Computed values

When a surface Co atom (bonded to 9 Co, and to Si and Cl of the adsorbate; 0.2 Å above the adsorbate-free surface's top heavy atom) beside reacted Si(nPr)Cl3 (split into C3H7ClSi (on Co) and 2 × Cl (on Co)) on bare Co(0001) (coverage 1.19 per nm²) is calculated with r2SCAN+rVV10 (remark: other products may be lower), the minimum Co–Co bond length is 2.40 Å, the maximum bond distance r_max(Co–Co) is 2.54 Å, the Co–Si bond length to the adsorbate is 2.34 Å and the Co–Cl bond length to the adsorbate is 2.40 Å.